monoclinic HgAl₂Si₃As₄ (C2) by r2SCAN+rVV10 -> calculated band gap 1.35 eV